With r2SCAN ΔSCF, we obtain for an O atom (of a hydroxyl; neighbours Ga at 1.90 Å (which has 4 O), Zn at 2.04 Å (4 O); H at 0.981 Å; 0.98 Å from the defect) at interstitial H (charge +1; as a hydroxyl; nearest metals Ga at 2.4 Å, Zn at 2.6 Å, In at 2.6 Å, Ga at 3.1 Å and Ga at 3.5 Å) in amorphous oxide with a metal composition of In:Ga:Zn = 1:1:4 (remark: a learned potential made the glass; without the cell's charged background, about 0.2 eV higher per unit of positive charge) a core-level O 1s binding-energy shift (relative to its element's mean in the defect-free film) of 1.94 eV.

With PBEsol ΔSCF on r2SCAN+rVV10 geometries, we obtain for an O atom (bonded to N, and to W of the surface) of intact adsorbed NO on bare (110)-oriented tungsten surface (adsorbed at a surface density of 0.88 × 10¹⁴ per cm²) (remark: not checked against measurements; at best metastable, as a reacted form is lower) a core-level O 1s binding-energy shift (relative to O bonded to 2 H in gaseous H2O, after adding the adsorbate-free surface's work function) of -3.99 eV.

Calculations on an O atom (neighbours Ga at 1.86 Å (which has 3 O), Zn at 2.08 Å (4 O), In at 2.29 Å (6 O), In at 2.47 Å (6 O); 2.44 Å from the defect) at an O vacancy holding one H (charge +1; as H on metal; the missing O was bonded to 1 In and 3 Ga; nearest metals Ga at 1.6 Å, Ga at 2.3 Å, In at 2.4 Å, Ga at 2.5 Å and Ga at 3.1 Å) in amorphous oxide with a metal composition of In:Ga:Zn = 1:3:2 with r2SCAN ΔSCF (remark: not checked against measurements; a learned potential made the glass; without the cell's charged background, about 0.2 eV higher per unit of positive charge) yield a core-level O 1s binding-energy shift (relative to its element's mean in the defect-free film) of -0.10 eV.

Calculations on an O atom (bonded to 1 Al at 1.80 Å and 2 Hf at 2.00 to 2.28 Å; 4.4 Å from the defect's centre; 1.4 Å into the amorphous HfO2 from the interface) at an O vacancy (charge +2; 1.0 Å into the amorphous Al2O3 from the interface) in a stack of a-HfO$_{2}$/a-Al$_{2}$O$_{3}$ stack with PBEsol ΔSCF on HSE06 geometries (remark: atoms' shifts narrowly missed their lab check; one small model of the interface; includes a wider rearrangement of the stack) yield a core-level O 1s binding-energy shift (relative to the same atom without the defect) of 0.35 eV, an initial-state part of the O 1s shift (relative to the same atom without the defect) of 0.30 eV and a final-state (screening) part of the O 1s shift (relative to the same atom without the defect) of 0.05 eV.